DFT results

Formula  Case  Theory  Remark  Result
Ti diffusion along the coincidence-site-lattice interface between Cu(111) and Ta-terminated WC-structured TaN(0001)  4:3 coincidence cell, rotation angle 30°, TaN strained by -0.6% and -0.6%  DFT-PBEsol  the same calculation in r2SCAN missed its lab check; an idealized interface  segregation energy from its most stable site in bulk Cu (negative if bound) -0.25 eV
Ta at the Σ11 (332) symmetric tilt boundary about [1-10] in fcc Cu  boundary loaded with 0.83 solute atoms per nm²  RPBE  the same calculation in r2SCAN missed its lab check  segregation energy from its most stable site in bulk Cu (negative if bound) (most stable site) -0.30 eV
Ag diffusion along the coincidence interface of Cu(111) with N-terminated TiN(111)  matched at 4:3 surface cells, rotated by 30°, TiN strained by -2.4% and -2.4%  RPBE  the same calculation in r2SCAN missed its lab check; an idealized interface  segregation energy from its most stable site in bulk Cu (negative if bound) -0.07 eV
O diffusion along the coincidence interface of Cu(111) with two sheets of graphene  matched at 12:13 surface cells, rotated by 16.1°, graphene strained by -1.5% and -1.5%  rev-vdW-DF2  the same calculation in r2SCAN missed its lab check; an idealized interface  segregation energy from its most stable site in bulk Cu (negative if bound) -1.59 eV
S diffusion along the coincidence interface of Cu(111) with Al-terminated wurtzite AlN(0001)  matched at 13:9 surface cells, rotated by 13.9°, AlN strained by -2.2% and -2.2%  DFT-r2SCAN  this method missed its lab check; an idealized interface  segregation energy from its most stable site in bulk Cu (negative if bound) -1.37 eV